Simulation summary

| Formula | Symmetry | Method | Result |
|---|---|---|---|
| Sr2MgPbO | P4/mmm | r2SCAN+rVV10 | density 5.86 g/cm³; cohesive energy 3.77 eV/atom; states at Fermi level 0.174 per eV per atom |
| Ag3RuCl6 | P63/m | r2SCAN+rVV10 | net magnetic moment 0.0 μB/atom |